Simulation summary

Calculations on RP Sr3Hf2O7 ((001) film at 0% biaxial strain, space group Cmc21, the ideal Ruddlesden-Popper cell's axes a ≤ b) with PBEsol on r²SCAN+rVV10 geometries (remark: not checked against measurements) yield an avg. O Born effective charge (BEC, aa component) of -2.65 e, an average Z*_bb(O) of -2.65 e and a mean oxygen Born dynamical charge along c of -2.61 e.
Calculations on a single F-for-O substitution in an amorphous oxide with cation composition In:Ga:Zn = 4:1:1 (O site with d(O–Ga) = 2.07 Å and d(O–In) = 2.18, 2.19, 2.20 Å in the defect-free cell, ε_F at CBM, μ = ½E(F2) and ½E(O2)) with DFT (r2SCAN) (remark: a learned potential made the glass; not checked against measurements; one site in one model) yield a formation energy of the defect in the +1 charge state of -1.69 eV.
Calculations on the gas-phase reaction MoCl4(NH2) → MoCl3(NH2) + Cl with a collision-limit estimate on r²SCAN-D4//PBE0-D3(BJ) (remark: not checked against measurements) yield a maximum possible log10 k∞ at 200 °C, k∞ in s⁻¹ of -11.8, a maximum possible log10 k∞ at 300 °C, k∞ in s⁻¹ of -6.6 and a maximum possible log10 k∞ at 400 °C, k∞ in s⁻¹ of -3.0.
With HISS, we obtain for a single N-for-O substitution in an amorphous oxide with cation composition In:Ga:Zn = 3:1:1 (Fermi level at E_c, μ referenced to ½E[N2] and ½E[O2]) (remark: a learned potential made the glass; not checked against measurements, and a related check on crystals missed) a site-to-site variation (standard deviation) of ΔH_f for the defect with charge +1 of 0.53 eV and a site-to-site variation (standard deviation) of ΔH_f for the defect with charge -1 of 0.26 eV.